Simulation summary

Q: What does r2SCAN+rVV10 give for the tetragonal BeCdO$_2$(110) surface (#122)?
A: The electron affinity at the semilocal level is 4.31 eV and the ionization potential (semilocal DFT) is 6.24 eV.

Q: What does r2SCAN meta-GGA give for the neutral point defect V$_\text{Mn}$ in tetragonal Ni$_5$Mn$_2$Si (#123)?
A: The vacancy-induced change in total magnetic moment is -4.37 μ_B.

Task: estimate the r2SCAN meta-GGA result for the (001) surface of Gd2O2Te (I4/mmm).
Answer: ionization energy 6.18 eV

Task: estimate the r2SCAN meta-GGA result for Mg3In2S6 (C2).
Answer: K$_0$ 62 GPa

Task: estimate the r2SCAN meta-GGA result for trigonal Cu$_8$ZrMg$_3$ (#156).
Answer: cell volume per atom 14.1 Å3/atom

Q: What does HSE06, as a correction to r2SCAN give for the (100) face of orthorhombic zinc titanium nitride (ZnTiN$_2$) (#33)?
A: The E$_{vac}$ − E$_{VBM}$ (HSE06) is 5.25 eV and the depth of the HSE06 conduction band minimum below the vacuum level is 1.71 eV.

Task: estimate the r2SCAN, of the electrons alone, at long wavelengths result for ZrSnO4 (Cmmm).
Answer: index of refraction 2.078 and Δn 0.148

Q: What does r2SCAN+rVV10 give for the neutral point defect V$_\text{Te}$ in tetragonal In$_2$Cd$_5$Te$_8$ (#119) (tellurium-rich environment)?
A: The formation energy is 2.07 eV.

Q: What does RPBE give for the epsilon1-copper germanide(001) surface (#59)?
A: The DFT-RPBE adsorption energy E$_{ads}$ of S is -0.702 eV.

Q: What does r2SCAN meta-GGA give for trigonal W$_3$V$_8$Ti (#156)?
A: The K$_0$ is 225 GPa.

Task: estimate the HSE06 hybrid DFT result for tetragonal ZnLa$_2$BaO$_5$ (#140).
Answer: calculated direct gap E$_g$^dir 4.92 eV

Task: estimate the DD-r2SCANH with spin-orbit coupling result for monoclinic InLi$_5$Se$_4$ (#11).
Answer: calculated band gap 3.37 eV

Q: What does r2SCAN+rVV10 give for Y2BiO2 (I4/mmm)?
A: The total magnetic moment per atom is 0.00 μB per atom.

Q: What does RPBE give for the orthorhombic PtZr$_2$Si$_2$(121) surface (#71) (remark: on (121), next to Pt and Zr)?
A: The dissociative adsorption barrier of gas-phase H$_2$ (RPBE) is 0.18 eV, the RPBE activation energy for H$_2$* dissociation is 0.36 eV and the RPBE transition-state energy for H$_2$ dissociation is 0.18 eV.

Q: What does the study of doping limits (r2SCAN, against HSE06's band edges) give for trigonal In$_4$Sc$_2$O$_9$ (#165)?
A: The n-type Fermi-level limit below E$_C$ is -0.52 eV, the p-type pinning level E$_{pin}$ − E$_{VBM}$ is 0.85 eV and the lower of the two doping limits, each measured into the gap from its band edge is -0.52 eV.

Q: What does r2SCAN meta-GGA give for the orthorhombic Sn$_4$Co(010) surface (#68) (remark: on (010), next to Sn)?
A: The dissociation barrier of adsorbed H$_2$O (r2SCAN) is 1.00 eV, the H$_2$O dissociation barrier starting from the gas-phase molecule at the r2SCAN level is 0.89 eV, the energy of dissociatively adsorbed H$_2$O with adjacent fragments, using the r²SCAN functional is 0.34 eV and the energy of the H$_2$O dissociation transition state with the r2SCAN functional is 0.889 eV.

Task: estimate the LDA against the same mixture relaxed again result for orthorhombic Ni$_4$La$_3$Si$_4$ (#71) (compare: mixture).
Answer: LDA energy relative to the mixture of competing phases 12 meV/atom

Task: estimate the HSE06 hybrid DFT result for orthorhombic Lu$_2$CaO$_4$ (#62).
Answer: calculated direct gap E$_g$^dir 5.35 eV

Task: estimate the HSE06 hybrid DFT result for Sc3IrO6 (R-3).
Answer: calculated direct gap E$_g$^dir 3.87 eV and calculated energy gap including spin-orbit interaction 3.69 eV

Q: What does HSE06 hybrid DFT give for mullite-type Al$_4$Bi$_2$O$_9$?
A: The calculated band gap is 4.07 eV.

Task: estimate the r2SCAN meta-GGA result for the hexagonal Rh$_6$BaB$_4$(30-31) surface (#191).
Answer: surface energy 1.65 J/m2

Q: What does r2SCAN+rVV10 give for rhombohedral Bi$_3$Sb (#160)?
A: The modulus of rigidity is 20 GPa and the Young modulus is 50 GPa.

Q: What does r2SCAN+rVV10 give for DyBiBr6 (R3) (remark: 4f moments left out)?
A: The total magnetic moment per atom is 0.00 μB per atom.

Q: What does r2SCAN meta-GGA give for the cubic CoMn$_3$Si(100) surface (#198)?
A: The surface energy is 1.96 J/m2.

Task: estimate the r2SCAN+rVV10 result for monoclinic Bi$_3$SbS$_6$ (#11).
Answer: energy to create one sulfur vacancy on a crystal facet 1.57 eV

Task: estimate the r2SCAN meta-GGA result for orthorhombic AlMn$_6$Ge (#65).
Answer: K$_0$ 119 GPa

Task: estimate the r2SCAN+U result for the orthorhombic VTi$_2$O$_4$(010) surface (#43).
Answer: E$_{ads}$(H$_2$O) on a metal or metalloid ion -1.16 eV, E$_{ads}$(CO) on a metal or metalloid ion -1.40 eV and relative energy of adsorption ΔE$_{ad}$(CO) − ΔE$_{ad}$(H$_2$O) at a surface metal or metalloid ion -0.24 eV

Q: What does HSE06+D3 give for CuHg2AlSe4 (Pmn21)?
A: The formation enthalpy is -0.51 eV atom⁻¹.

Q: What does r2SCAN meta-GGA give for the rhombohedral ScAuO$_2$(01-12) surface (#166)?
A: The surface energy is 0.82 J/m2.

Q: What does r2SCAN+U give for monoclinic Fe$_4$ZnMg$_3$P$_{16}$O$_{48}$ (#3)?
A: The modulus of rigidity is 41 GPa and the Young modulus is 103 GPa.

Q: What does DFT (PBEsol) give for the AlTa$_4$C$_3$ MAX phase(10-11) surface?
A: The surface energy is 2.65 J/m2.

Task: estimate the r2SCAN meta-GGA result for the trigonal Al$_6$Ni$_5$(0001) surface (#164) (NM calculation).
Answer: surface energy 1.81 J/m2